Calculated properties

- (-111)-oriented monoclinic HfO2 after surface hydroxylation (2.3 × 10¹⁴ terminal and 2.3 × 10¹⁴ bridging OH groups/cm²), N atom (in C8H24N4Ta; bonded to 2 C and Ta, and to Hf of the surface) of the adsorbed product of the step O-H* + Ta(NMe2)5 → O-Ta(NMe2)4* + HNMe2, 0.76 nm⁻² coverage: r2SCAN ΔSCF on r2SCAN+rVV10 geometries (remark: its lab check passed, but had no case like this; the product may have lower forms) BE(N 1s) relative to E_vac of the surface prior to adsorption (single-line experimental calibration) 402.80 eV
- (101) surface of α-cristobalite SiO2 with a single-silanol density of 4.9 nm⁻², N atom (in C8H24N4O3Ta; bonded to 2 C and Ta; accepting an H bond from O; N-C 1.43 to 1.47 Å, N-Ta 2.17 Å; one of 3 alike) of the adsorbed product of the step O-Ta(NMe2)4* + O3 → O-Ta(NMe2)3(NMeCH2-OOOH)* (earlier: Ta(NMe2)5 binds at O-H and loses NMe2 as HNMe2), 0.61 nm⁻² coverage: PBEsol ΔSCF on r2SCAN+rVV10 geometries (remark: its lab check passed, but had no case like this; the product may have lower forms) BE(N 1s) relative to E_vac of the surface prior to adsorption (single-line experimental calibration) 403.59 eV